Crystal & Case & Theory & Si-O distance (bond to the leaving group) [Å] \\
\hline
intermediate in the aqueous cleavage of the Si-O bond of Si(OH)3-OAs(OH)2 (a cluster model of arsenic-doped oxide) by OH⁻ with N(CH3)4⁺ & 3 further explicit waters, etchant at 1 mol/L, its parts already together, associative path; at this point: adduct & B3LYP-D4/C-PCM & 1.837 \\
third intermediate in the aqueous cleavage of the Si-O bond of SiF3-OSn(OH)3 (a cluster model of a silicate of Sn) by water & 3 further explicit waters, in pure water, associative path; at this point: adduct & B3LYP-D4/C-PCM & 1.795 \\